DFT results

Calculations on the (100) surface plane of Ru3RhAl4 (space group I4/mmm) (t_film = 4.2 Å) with HISS yield a calculated bandgap of 0.00 eV.

Calculations on a film, in (0001) orientation, of Ir2In3 (about 11 Å thick, with zinc in place of the outermost indium) with HSE06 yield a calculated bandgap of 0.00 eV.

With HISS, we obtain for the (010) surface of Ga2BP3 (space group Cm) (10.9 Å film) a calculated bandgap of 1.23 eV.

Calculations on Ga2AlP2Sb (space group Cm) with HSE06 yield a calculated bandgap of 1.53 eV.

Calculations on the (100) surface plane of ordered In0.6Ga0.4As0.6Sb0.4 (space group Imm2) (t_film = 4.3 Å) with HSE06 yield a calculated bandgap of 1.30 eV.

With HSE06, we obtain for the (100) surface plane of ordered Cd0.2Hg0.8S0.4Se0.6 (space group I-4m2) (t_film = 6.4 Å) a calculated bandgap of 1.48 eV.

With HSE06, we obtain for a film, in (111) orientation, of IrRh3 (about 11 Å thick, with cobalt in place of the outermost iridium) a calculated bandgap of 0.00 eV.

With HSEsol, we obtain for the (100) surface plane of Cs4TeHI (space group I4mm) (t_film = 8.5 Å) a calculated bandgap of 1.35 eV.